Simulation summary

gas-phase ion-pair formation e⁻ + Hf(NHMe)(OMe)3 → Hf(NHMe)(OMe)2⁺ + OCH3⁻ + e⁻
functional: r2SCAN-D4//ωB97X-D3(BJ)
remark: not checked against measurements
thermochemical threshold energy at 0 K: 9.26 eV

model Ru native oxide: disordered RuO₂ overlayer on Ru(0001), 3.8 OH per nm², reaction OH* + BuSH → SBu* + H2O (BuSH = butanethiol), 1.57 nm² supercell
functional: r2SCAN+rVV10
remark: not checked against measurements; one patch of a glass that a learned potential made
reaction energy (from the separated reactants to the adsorbed products): -2.13 eV

amorphous SiO2 with 4.1 OH per nm², Cl atom (in AlCl2; bonded to Al) of the adsorbed product of the step O-H* + AlCl3 → O-AlCl2* + HCl, coverage 0.69 per nm²
functional: PBEsol ΔSCF on r2SCAN+rVV10 geometries
remark: its lab check passed, but had no case like this; one small patch, and a learned potential made the glass; the surface is metastable, as it has a lower form; the product may have lower forms
core-level Cl 2p3/2 binding energy (from the vacuum level of the adsorbate-free surface, calibrated to one measured line): 204.71 eV

CH2C(NH2)NH2 adsorbed on Ni/Si-terminated NiSi(111)
functional: rev-vdW-DF2
remark: this method missed its lab check
adsorption energy (negative if bound): -2.22 eV
formation energy (against CH4(g), NH3(g) and H2(g)): 0.98 eV

Co at the Σ9 (221)[1-10] symmetric tilt grain boundary in fcc Rh, one solute atom per 0.87 nm²
functional: DFT-r2SCAN
remark: not checked against measurements; the host has moments that may be an artifact
free-surface segregation energy from a substitutional site in bulk Rh (negative if bound) (solute at its most stable site on either fracture surface): -0.30 eV

surface step SiH₄* + Br* → SiH₃* + HBr* on an Mo(110) slab carrying 6.2 preadsorbed Br atoms per nm², surface cell area 1.12 nm²
functional: rev-vdW-DF2
remark: this method missed its lab check on clean surfaces' barriers; an adsorbed state may be short-lived; the barrier may be too high, as the path starts above the reactants' lowest state; only an estimate, as no saddle converged; further bonds break past the saddle
reverse activation barrier from the separately adsorbed products: 0.81 eV

rutile (TiO₂), Ga at the Ti position, charge state 0, total spin 1/2, approximate point group C1
functional: r2SCAN on HSE06 geometries
net spin on all the Ga atoms: -0.01 electrons
net spin on all the O atoms: 1.08 electrons
net spin on all the Ti atoms: -0.07 electrons

second intermediate in the aqueous cleavage of the Si-H bond of Si(AsH2)(SiH3)(OH)-H (a cluster model of silicon with arsenic) by OH⁻, 3 further explicit waters, etchant at 1 mol/L, associative path; at this point: with the bond broken and a new group on the center
functional: ωB97M-V/SMD//B3LYP-D4
intrinsic atomic orbital charge on the central Si: 1.16 e
intrinsic atomic orbital charge on the leaving H: -0.52 e